PET-OMat-S (machine-learned potential) run on monoclinic AgSbTe [C2/m, #12] finished: K_0 = 28 GPa
PET-OMat-S (machine-learned potential) run on HfZrSi [P63/mmc] finished: K_0 = 126 GPa
MACE-MPA-0 (machine-learned potential) run on trigonal Pt2ZnGa2 [P-3m1, #164] finished: K_0 = 132 GPa
PBEsol run on monoclinic magnesium tin nitride [Cm, #8] finished: K_0 = 126 GPa
EAM (force field) run on tetragonal Ta4Mo [I4/m, #87] finished: K_0 = 205 GPa
PET-OMAD-S (machine-learned potential) run on K4ICl7 [P1] finished: K_0 = 12 GPa
PET-OMAD-S (machine-learned potential) run on W2Al2S5O3 [P1] finished: K_0 = 122 GPa
MACE-MPA-0 (machine-learned potential) run on cubic ordered CsK0.75Rb0.25Te [P-43m, #215] finished: K_0 = 12 GPa
HSE12 run on trigonal Cu2ZrBi2 [P-3m1, #164] finished: K_0 = 36 GPa
MACE-MPA-0 (machine-learned potential) run on Ba2SnNbO6 [Fm-3m] finished: K_0 = 84 GPa
LDA run on antifluorite dimagnesium germanide finished: K_0 = 56 GPa [measured: bulk modulus 54.6 GPa (Voigt average from measured stiffnesses)]
HSE06+D3(BJ) run on NbSn2S6 [R-3] finished: K_0 = 45 GPa
SevenNet-0 (machine-learned potential) run on Ti2N [P63/mmc] finished: K_0 = 152 GPa
PBEsol run on tetragonal Hf2AgCu [P4mm, #99] finished: K_0 = 136 GPa
PET-OMAD-S (machine-learned potential) run on tetragonal Mg5Y3 [I4/mmm, #139] finished: K_0 = 39 GPa
PET-OMAD-S (machine-learned potential) run on CdPb3S2Se2 [Pmm2] finished: K_0 = 55 GPa